Computed values

formula & space group & case & functional & longest distance from Mo to its first shell of neighbours [Å] & strain normal to the (001) plane [%] \\
\hline
Mo$_3$O$_{12}$W & Cm, no. 8 & +1.2% biaxial strain in the (001) plane & r²SCAN & 1.775 & -1.705 \\